Calculated properties

According to r2SCAN+rVV10, YSi2TaO8 (I-4) has an atomic volume of 9.9 Å^3/atom. At the r2SCAN level, monoclinic LaIr (C2/m) shows an atomic volume of 31.0 Å^3/atom. At the LDA level, hexagonal CdHfZn₄ (P6/mmm) shows an atomic volume of 15.7 Å^3/atom. At the rev-vdW-DF2 level, cubic ordered Cd₀.₇₅Zn₀.₂₅O (P4̄3m) shows an atomic volume of 15.5 Å^3/atom. According to r2SCAN, orthorhombic HfTaNbC₂ (Imm2) (-2% biaxial strain in the (001) plane) has an atomic volume of 13.4 Å^3/atom. At the LDA level, trigonal HfZrPtS₆ (P3m1) (+0.75% biaxial strain in the (0001) plane) shows an atomic volume of 19.6 Å^3/atom. At the r2SCAN level, rhombohedral IrNi₂Ge₄ (R3̄m) shows an atomic volume of 15.1 Å^3/atom. According to r2SCAN, tetragonal YSbO₄ (I4₁/a) has an atomic volume of 12.6 Å^3/atom. At the r2SCAN level, rhombohedral NaGeCl₃ (R3c) (+2.25% biaxial strain in the (0001) plane) shows an atomic volume of 30.6 Å^3/atom. At the r2SCAN level, Be2AsN3 (Cmc21) shows an atomic volume of 8.6 Å^3/atom. According to BEEF-vdW, Cu2In4SbPTe4 (C222) has an atomic volume of 32.0 Å^3/atom. According to rigid-ion Morse (force field), MgZnO2 (P-6m2) (+1.6% uniaxial strain along [1-100]) has an atomic volume of 11.0 Å^3/atom. According to r2SCAN+SOC, tetragonal MgRhCu₂ (P4/mmm) has an atomic volume of 13.2 Å^3/atom. According to HSE06, triclinic Ba₂Y₂Zn₃Ag₅ (P1) has an atomic volume of 25.3 Å^3/atom. At the SevenNet-l3i5 (machine-learned potential) level, hexagonal HfCuAl (P6̄m2) shows an atomic volume of 16.6 Å^3/atom. According to MACE-MPA-0 (machine-learned potential), Hf2RhCu3 (P4mm) has an atomic volume of 15.5 Å^3/atom.